DFT results

rVV10 predicts that monoclinic ordered PtS0.5Se1.5 in Cm has a density of states within about 0.2 eV of the Fermi energy of 0.188 states/eV per atom.
MS-PBEl gives tetragonal intermetallic ZnLaSn in I4/mmm (remark: doubtful: the average over energy may be far from the value at the Fermi level itself, and can even change the other way) a density of states within about 0.2 eV of the Fermi energy of 0.463 states/eV per atom.
r²SCAN+SOC predicts that trigonal La3Sb2Te in P-3m1 has a density of states within about 0.2 eV of the Fermi energy of 0.367 states/eV per atom.
HSE12s gives Ca6Al2C in C2/m (on the lattice of Ca6Al2O) a density of states within about 0.2 eV of the Fermi energy of 0.892 states/eV per atom.
r²SCAN+SOC gives tetragonal cerium cobalt germanide CeCoGe3 in I4mm (uniaxial [100] strain of +0.5%) a density of states within about 0.2 eV of the Fermi energy of 1.204 states/eV per atom, an energy relative to the unstrained structure of 0.223 meV per atom and a uniaxial normal stress (compression negative) of 0.776 GPa.
r²SCAN+SOC predicts that tetragonal intermetallic IrPtCu6 in P4/mmm has a density of states within about 0.2 eV of the Fermi energy of 0.631 states/eV per atom.
BLYP predicts that tetragonal aluminum silicide Al4Si in I4/m has a density of states within about 0.2 eV of the Fermi energy of 0.411 states/eV per atom.
r²SCAN+rVV10 gives tetragonal intermetallic TaCu2Al in P4/mmm (remark: doubtful) a density of states within about 0.2 eV of the Fermi energy of 0.430 states/eV per atom and an average vF of 6.558 10⁵ m/s.
r2SCAN predicts that trigonal Sn3Ge2Si in P3m1 has a density of states within about 0.2 eV of the Fermi energy of 0.010 states/eV per atom.
LDA predicts that HfZrSi in Ima2 has a density of states within about 0.2 eV of the Fermi energy of 0.463 states/eV per atom.
r2SCAN gives tetragonal intermetallic LaYPd2 in P4/mmm a density of states within about 0.2 eV of the Fermi energy of 0.740 states/eV per atom, an average vF of 5.044 10⁵ m/s, a direction-averaged ωp of 5.504 eV, a bare in-plane plasma frequency ωp,ab of 5.649 eV, an intraband plasma energy for polarisation parallel to the c axis of 5.203 eV and a ⟨ρλ⟩ (orientational average) of 10.16 10⁻¹⁶ Ω m².
LDA gives Cd3N in P-6m2 a density of states within about 0.2 eV of the Fermi energy of 0.546 states/eV per atom and an average vF of 4.618 10⁵ m/s.